Computed values

crystal  symmetry  case  method  remark  result
Pb3SSeTe  P3m1  Bi substituting for Te, 1 in 4  rev-vdW-DF2  -  substitution energy 1.74 eV
TiO₂  Pnma, No. 62  Er_Ti defect, substituted fraction x = 1/8  PBEsol  -  net spin moment of the cell 4 μB; largest spin moment on one atom 3.074 μB
ordered Hf₀.₅Zr₀.₅Se₂  R-3m, No. 166  (11-20) surface, d_slab = 5.0 Å  PBEsol  -  mean distance to the nearest neighbour 2.617 Å; distance between the film's outermost nuclei 2.990 Å; shortest distance between two atoms 2.606 Å
ZrTiC  R3m, No. 160  (11-20) surface, d_slab = 4.8 Å  PW91  doubtful: it includes the strain energy of another functional's geometry  surface energy 2.62 J/m2
Sr2Fe4P3Br3  Amm2  -  PET-OMat-S (machine-learned potential)  -  formation energy -0.60 eV/atom
ordered Sb₂S₀.₅SeTe₁.₅  Cm, No. 8  -  HSE06  -  theoretical band gap 0.36 eV
Ca₂Cd₂AlAs  P-6, No. 174  Ge_As defect (next to 3 Ca and 6 Cd), substituted fraction x = 1/6  PBEsol  doubtful  substitution energy 0.36 eV
GaTe  -  neutral V_Te defect in a sheet, 36-site supercell, μ_Te at the Te-rich limit  r²SCAN+rVV10  doubtful: it includes the strain energy of another functional's geometry  formation energy 3.05 eV
TaWN2  Imm2  (100) surface, 4.4 Å film  r2SCAN  -  surface energy 2.85 J/m2
Te  Cmmm, No. 65  (100) surface, d_slab = 9.0 Å  r2SCAN  doubtful: it includes the strain energy of another functional's geometry  surface energy 0.27 J/m2
ordered HgS₀.₆Se₀.₄  R3m, No. 160  -  LDA  doubtful: it includes the strain energy of another functional's geometry  formation energy -0.23 eV/atom
SnF4  I4/mmm  sheet, 1 layer  HSE06@PBE  -  theoretical smallest direct gap 6.644 eV